Computed values

Compound; Case; Theory; Remark; A_iso(¹¹⁵In) [MHz]; b(¹¹⁵In) (A∥ = a + 2b) [MHz]
c-In2O3; cobalt on the indium site (CoIn), charge -1, spin 3/2, on the In site with 6 O at a mean 2.19 Å, about C2 symmetry, nucleus: In with 6 O at 2.11 to 2.25 Å, 3.83 Å from the atom with the most spin, mean of 2 alike; r2SCAN on HSE06 geometries; "rough, as it's sensitive to the k-mesh; the isotropic part lacks core polarization"; 11.5; 0.57